* amorphous In-Ga-Zn oxide (In:Ga:Zn = 2:1:1), In atom (bonded to 5 O at 2.03 to 2.38 Å), defect-free, quenched sample 1: r2SCAN with semicore states (remark: such values missed their lab check, which had only other elements; a learned potential made the glass) quadrupole coupling C_Q of ¹¹⁵In -246 MHz
* InGaZnO₄ (amorphous, low density, 5.24 g/cm³), In atom (bonded to 6 O at 2.09 to 2.41 Å), defect-free, melt-quenched sample 7: r2SCAN (remark: such values missed their lab check, which had only other elements; a learned potential made the glass) quadrupole coupling C_Q of ¹¹⁵In -213 MHz, field-gradient asymmetry η 0.47
* amorphous InGaO_x (In/Ga = 3/1), In atom (bonded to 6 O at 2.03 to 2.38 Å), defect-free, melt-quenched sample 3: LAK on r2SCAN geometries (remark: such values missed their lab check, which had only other elements; a learned potential made the glass) quadrupole coupling C_Q of ¹¹⁵In -199 MHz
* amorphous In-Ga-Zn-O (In:Ga:Zn = 5:1:6), In atom (bonded to 5 O at 2.10 to 2.25 Å), defect-free, melt-quenched sample 2: r2SCAN with semicore states (remark: such values missed their lab check, which had only other elements; a learned potential made the glass; the sign means little, as η is near 1) quadrupole coupling C_Q of ¹¹⁵In -243 MHz
* amorphous In-Ga-Zn oxide (In:Ga:Zn = 2:2:1), In atom (bonded to 5 O; to 4 O without the defect; 3.43 Å from the defect) at interstitial H (charge +1; as a hydroxyl; nearest metals Zn at 2.4 Å, Zn at 2.4 Å, In at 2.7 Å, In at 3.4 Å and Ga at 3.5 Å): LAK on r2SCAN geometries (remark: such values missed their lab check, which had only other elements; a learned potential made the glass; the sign means little, as η is near 1) quadrupole coupling C_Q of ¹¹⁵In -337 MHz
* amorphous In2O3, In atom (bonded to 5 O; 3.35 Å from the defect) at an O vacancy holding one H (charge +1; as H on metal; the missing O was bonded to 3 In; nearest metals In at 1.9 Å, In at 2.3 Å, In at 2.4 Å, In at 3.4 Å and In at 4.0 Å): HSE06 on r2SCAN geometries (remark: such values missed their lab check, which had only other elements; a learned potential made the glass; the sign means little, as η is near 1) quadrupole coupling C_Q of ¹¹⁵In -191 MHz
* amorphous In-Zn oxide (In:Zn = 1:3), In atom (bonded to 5 O; 3.82 Å from the defect) at an O vacancy (charge +2; the missing O was bonded to 2 In and 2 Zn; nearest metals In at 2.1 Å, Zn at 2.6 Å, Zn at 2.6 Å, In at 2.7 Å and Zn at 3.2 Å): LAK on r2SCAN geometries (remark: such values missed their lab check, which had only other elements; a learned potential made the glass; includes a lasting rearrangement of the glass) quadrupole coupling C_Q of ¹¹⁵In 256 MHz
* amorphous In-Ga-Zn-O (In:Ga:Zn = 3:1:2), In atom (bonded to 6 O at 2.07 to 2.37 Å), defect-free, melt-quenched sample 1: LAK on r2SCAN geometries (remark: such values missed their lab check, which had only other elements; a learned potential made the glass) quadrupole coupling C_Q of ¹¹⁵In 216 MHz
* amorphous In-Ga-Zn-O (In:Ga:Zn = 5:1:3), In atom (bonded to 5 O; 3.69 Å from the defect) at an O vacancy (charge +2; the missing O was bonded to 3 In and 1 Zn; nearest metals In at 2.3 Å, In at 2.3 Å, Zn at 2.6 Å, In at 2.6 Å and In at 3.7 Å): HSE06 on r2SCAN geometries (remark: such values missed their lab check, which had only other elements; a learned potential made the glass) quadrupole coupling C_Q of ¹¹⁵In -328 MHz
* amorphous In-Ga-Zn-O (In:Ga:Zn = 3:2:1), In atom (bonded to 6 O; 3.59 Å from the defect) at an O vacancy holding one H (charge +1; as H on metal; the missing O was bonded to 2 In and 2 Ga; nearest metals In at 2.0 Å, Ga at 2.3 Å, In at 2.3 Å, Ga at 2.4 Å and In at 2.9 Å): LAK on r2SCAN geometries (remark: such values missed their lab check, which had only other elements; a learned potential made the glass) quadrupole coupling C_Q of ¹¹⁵In 250 MHz
* amorphous In-Ga-Zn-O (In:Ga:Zn = 4:1:1), In atom (bonded to 5 O; to 6 O without the defect; 2.56 Å from the defect) at an O vacancy holding one H (charge +1; as H on metal; the missing O was bonded to 2 In, 1 Ga and 1 Zn; nearest metals Ga at 2.0 Å, Zn at 2.2 Å, In at 2.4 Å, In at 2.6 Å and In at 2.8 Å): HSE06 on r2SCAN geometries (remark: such values missed their lab check, which had only other elements; a learned potential made the glass) quadrupole coupling C_Q of ¹¹⁵In 196 MHz
* amorphous In-Ga-Zn oxide (In:Ga:Zn = 4:2:3), In atom (with a share of the trapped electrons; neighbours O at 2.13, 2.15, 2.16 and 2.37 Å; nearest metal Zn at 2.78 Å; 2.76 Å from the defect) at an O vacancy holding one H (charge -1; as H on metal; the missing O was bonded to 2 In and 2 Zn; nearest metals In at 2.1 Å, Zn at 2.2 Å, Zn at 2.3 Å, In at 2.4 Å and In at 2.8 Å): r2SCAN (remark: such values missed their lab check, which had only other elements; a learned potential made the glass; it may ionize in a larger cell; metals trap two of the electrons, and in HSE06 such forms are almost never as stable as charge +1) quadrupole coupling C_Q of ¹¹⁵In 288 MHz, field-gradient asymmetry η 0.46